Computed values

HSE06-D3(BJ)//r²SCAN+rVV10 with a CCSD(T) cluster correction gives the reaction Si-N-H* + BCl3 → Si-N-BCl2* + HCl (next cycle's ligand exchange; following N-H* + SiCl4 → N-SiCl3* + HCl and then N-SiCl3* + NH3 → N-SiCl2(NH2)* + HCl and then N-SiCl2(NH2)* + NH3 → N-SiCl(NH2)2* + HCl and then N-SiCl(NH2)2* + NH3 → N-Si(NH2)3* + HCl; the grafted Si is bonded to one NH of the surface) on β-Si3N4(0001) surface with 6.0 NH2/nm² and 6.0 NH/nm² (A_cell = 1.50 nm²) (remark: not checked against measurements) an E_ads before reaction (negative = bound) of -1.82 eV, an E_rxn (non-interacting reactants to non-interacting products) of -0.71 eV, a reaction energy ΔE from non-interacting reactants to adsorbed products, desorption not included of -0.96 eV and a gaseous product desorption energy of 0.24 eV.
ωB97M-V//r²SCAN+rVV10 with a CCSD(T) cluster correction predicts that the etch step (*O)2SiF2 + Cl2(g) → (*O)SiClF2 + *OCl (Cl2 breaking the Si-O back bond; once the site has reacted with 1 HF) on a-SiO2 with 4.1 F/nm² (one Si at the site coordinated before the step to F at 1.56 and 1.57 Å and O at 1.60 and 1.60 Å, 1.45 nm² simulation cell) (remark: not checked against measurements; one patch of a glass that a learned potential made; one site of one small amorphous model; the surface is metastable, as it has a lower form) has a reactant adsorption energy before reaction (negative means binding) of -0.29 eV and a product energy with respect to the separated reactants of 1.37 eV.
HSE06-D3(BJ)//r²SCAN+rVV10 predicts that the etch step (*Ge)2(*GeH)Ge• + SF4(g) → (*Ge)2(*GeH)GeF + SF3(g) (the dangling bond taking F from SF4) on H-terminated Ge(100)-(2×1) (one H per dimer atom) (A_cell = 1.28 nm²) (remark: not checked against measurements) has an E_ads of the reactant (negative if bound) of -0.38 eV.
r²SCAN+rVV10 gives the reaction SiH2Cl2 → SiH2Cl* + Cl* (dissociative adsorption) on bare α-Al2O3(0001) (A_cell = 1.37 nm²) (remark: not checked against measurements) an E_ads before reaction (negative = bound) of -0.95 eV, an energy change on forming the product from the separated reactants of -1.93 eV and an energy of reaction from the separated reactants to the product, minimized over the sites tried of -2.44 eV.
rev-vdW-DF2//r²SCAN+rVV10 predicts that the etch step (*Si)3SiCl + H(g) → (*Si)2SiHCl + *Si• (H• breaking the Si-Si back bond) on Si(111) terminated with one Cl per outermost Si atom (1.15 nm² slab cell) (remark: not checked against measurements) has a reactant adsorption energy before reaction (negative means binding) of -0.06 eV and a product energy with respect to the separated reactants of -0.70 eV.